First-principles data

| Formula | Case | Functional | Remark | Result |
|---|---|---|---|---|
| CF₄ adsorbate on the Ti-terminated face of bare TiN(111) | molecular adsorption, coverage 1.08 nm⁻² | vdW-DF2 | the same calculation in r2SCAN+rVV10 missed its lab check | adsorption energy E_ads (negative = exothermic) -0.13 eV |
| post-reaction complex for the gas-phase ligand metathesis Ti(CH₃)₂Cl₂ + Al(CH₃)₃ → Ti(CH₃)₃Cl + Al(CH₃)₂Cl | 2S+1 = 1 | ωB97M-V//ωB97X-D3(BJ) | not checked against measurements | H_rel (298 K, separated reactants as zero) -60.2 kJ/mol |